At the r²SCAN level, CoNiB2 in Amm2 shows a total magnetic moment per atom of 0.00 μB per atom. At the r²SCAN level, L10 iron palladium in P4/mmm shows an enthalpy of formation of -0.12 eV/atom. According to r2SCAN+rVV10, the Ca<sub>3</sub>SnTe<sub>4</sub> (100) surface in I4/mmm has an ionization potential (IP) of 4.25 eV. At the HSE06 level, ZnPtO<sub>2</sub> in P4<sub>2</sub>/mmc shows a calculated band gap of 1.78 eV. At the r²SCAN level, Ni<sub>2</sub>TlP<sub>2</sub> in I4/mmm shows a D<sub>calc</sub> of 6.98 g/cm^3, a formation energy ΔE<sub>cp</sub> relative to the most competing phases of 109 meV atom⁻¹, a cohesive energy per atom of 3.91 eV/atom and a density of states at the Fermi energy of 0.44 per eV per atom. At the r²SCAN level, the Co<sub>3</sub>NiSi<sub>4</sub> (102) surface in P1 (nonmagnetic calculation) shows a surface energy of 1.58 J/m^2. According to r²SCAN, the Ti<sub>3</sub>GeO<sub>8</sub> (211) surface in P4<sub>1</sub>22 has a surface energy of 1.05 J/m^2. At the r²SCAN level, Zr<sub>2</sub>Nb<sub>2</sub>C<sub>3</sub> in C2/m shows a D<sub>calc</sub> of 6.95 g/cm^3, a formation energy ΔE<sub>cp</sub> relative to the most competing phases of -7 meV atom⁻¹, a cohesive energy per atom of 7.56 eV/atom and a density of states at the Fermi energy of 0.30 per eV per atom.